Calculated properties

[optB86b-vdW] antiparallel bilayer of WGe2N4 in AbBcBbA CbBaBbC stacking, anion positions in capital letters, lowest atomic plane first (remark: not checked against measurements): energy relative to AbBcBbA BaAcAaB stacking = 40.61 meV per unit cell, distance from the top atomic plane of the lower layer to the bottom atomic plane of the upper layer = 2.985 Å, rigid-layer shear mode frequency = 8.8 cm-1, interlayer breathing frequency ω_LB in the rigid-layer model = 22.4 cm-1
[HISS] 4H-SiC, pair made of a missing silicon atom and chlorine at the carbon position (v_{Si}–Cl_{C}), hk configuration, Si(h) and C(k) sites, total magnetic moment 1 μ_B for q = +2 and 2 μ_B for q = +1 (remark: the spin is unsure; may be a broken-symmetry spin state; such values missed their lab check): emission FWHM at 0 K for electron capture in charge state +2 = 0.31 eV, luminescence band width at 0 K for capture of a hole by the defect with charge +1 = 0.43 eV
[r2SCAN meta-GGA] Ru in P63/mmc, cleavage through a sheet of Ta on Ru sites in the (0001) plane, 5.26 Ta per nm² or 1 per 3 primitive cells of the plane, neutral cell, cut between atomic planes 2.13 Å apart, with Ta in the crystal before cleaving: QTAIM atomic charge q(Ta) = 1.35 e, shortest tantalum-ruthenium distance = 2.701 Å, out-of-plane expansion at the sheet = 0.14 Å
[RPBE//rev-vdW-DF2] the reaction TaH2(NH2)Cp2* → TaH2Cp2* + NH2* on N-terminated ε-TaN(10-11) (remark: this method puts whole depositions too far uphill; an adsorbate's ring lies on the surface, and has nearly left its metal): reaction energy E_rxn, non-interacting separate adsorbates = -0.98 eV
[r2SCAN+rVV10] a 2-atom Rh cluster on hydroxylated monoclinic HfO2(-111), with 2.3 terminal OH and 2.3 bridging OH per nm², lowest form found, unreacted with the surface (remark: this method missed its lab check; may include a change of the surface itself; rests on an intact structure that is metastable against reacting with the surface): energy released per atom when isolated adatoms aggregate into the cluster (positive if exothermic) = 0.21 eV, adatom detachment energy (one atom, final state an isolated adatom) = 0.43 eV
[rev-vdW-DF2] α-quartz SiO₂(0001) slab with a geminal hydroxyl coverage of 9.7 OH/nm², ordered monolayer of the aminosilane C15H36N2Si (O-H* + R-SiMe2(NMe2) → O-SiMe2R* + HNMe2, R = 11-aminoundecyl), 2.44 molecules/nm², 2 per cell (remark: not checked against measurements): reaction energy per molecule relative to the uncoated surface and gas-phase molecules (negative = favorable) = -1.18 eV, grafting energy per unit area from the vapour onto the ungrafted surface (negative = favourable) = -2.9 eV/nm²
[r2SCAN on HSE06 geometries] alpha-Al₂O₃, pair made of zirconium at the aluminum position and carbon at the aluminum position (Zr_{Al}–C_{Al}), charge +1, spin 1/2, about C3 symmetry, nucleus: Al with 6 O at 1.77 to 2.21 Å, 3.0 Å from the atom with the most spin, mean of 3 alike (remark: this charge is never the stable one): spin density integrated over the atom's Voronoi cell = 0.003 electrons
[HSE06-D3(BJ)//r2SCAN+rVV10] pristine Cu₂O(111) surface, reaction Cu* + HCl(g) + pyridine(g) → Cu vacancy holding 1 H + CuCl(py)(g) (py = pyridine) at a top Cu atom (originally bonded to 1 O), 1.24 nm² surface cell (remark: not checked against measurements; its electronic state is in doubt): overall reaction energy, normalized per atom removed = 0.33 eV
[r2SCAN meta-GGA] amorphous In-Ga-Zn-O (In:Ga:Zn = 2:3:1), O atom (neighbours Ga at 1.86 Å (which has 5 O), Zn at 2.03 Å (5 O), In at 2.10 Å (6 O); 2.85 Å from the defect) at interstitial H (charge -1; as H on metal; nearest metals Zn at 1.7 Å, Zn at 2.0 Å, In at 2.4 Å, In at 2.8 Å and Ga at 3.6 Å) (remark: not checked against measurements; a learned potential made the glass; usually not the lowest form at this charge; includes a lasting rearrangement of the glass; without the cell's charged background, about 0.2 eV higher per unit of positive charge; with the core hole its sign may differ): initial-state O 1s binding energy relative to the average for oxygen in the defect-free film = -1.00 eV, initial-state O 1s core-level shift (CLS) from the same atom's binding energy in the pristine structure = -0.49 eV
[RPBE ΔSCF on r2SCAN+rVV10 geometries] bare Cu(111), Si atom (bonded to 3 F, and to Cu of the surface) of intact adsorbed SiF3, coverage 1.14 per nm² (remark: its lab check passed, but had no case like this): Si 2p3/2 core-level binding energy relative to E_F (calibrated against one experimental peak) = 101.67 eV
[harmonic transition-state theory on optB88-vdW//rev-vdW-DF2] reaction CH₂CHCH* + O* → CHCHCH* + OH* on the Rh(100) surface (remark: the same calculation in rev-vdW-DF2 missed its lab check on barriers; a lower path, on which other bonds change too, may exist): 200 °C forward rate constant per site at unit coverages, log10(k/s⁻¹) = -0.3, 300 °C forward rate constant per site at unit coverages, log10(k/s⁻¹) = 2.0, 400 °C forward rate constant per site at unit coverages, log10(k/s⁻¹) = 3.6, base-10 logarithm of the per-site reverse rate constant in s⁻¹ at 300 °C and unit coverages = -0.1
[r2SCAN-D4//ωB97X-D3(BJ)] protonolysis reaction Pt(CH₃)₂(CO)₂(g) + CH₃OH(g) → Pt(CH₃O)(CH₃)(CO)₂(g) + CH₄(g) (remark: the same calculation in ωB97M-V missed its lab check on transition metals' reaction enthalpies): Δ_rH(298 K) = -28.3 kJ/mol